Computed values

Compound; Symmetry; experiment; Functional; Result
Co2RuO4; Imma; -; GGA-PBEsol; net magnetization 0.39 Bohr magnetons per atom
WCrP2I2; P-6m2, No. 187; -; DFT-LDA; density of states N(E) averaged over approximately EF ± 0.2 eV 0.546 states/eV per atom
rhombohedral BiFeO3; -; BiFeO3 (perovskite): saturation moment per atom 0.01 μB (in a saturating field, 5 K, weak ferromagnetism of canted antiferromagnet, epitaxial film, SQUID magnetometry); r2SCAN+rVV10; net magnetization 0.00 Bohr magnetons per atom
ReMoO6; P4/mmm, No. 123; -; DFT-LDA; "elastic stiffness coefficient c33 670.6 GPa; elastic stiffness coefficient c44 67.91 GPa; Poisson's ratio νH in the Hill approximation 0.283; aggregate compressional wave velocity VP 8.458 km/s; speed of sound (shear waves, polycrystal) 4.656 km/s; Debye temperature from elastic constants 655.3 K"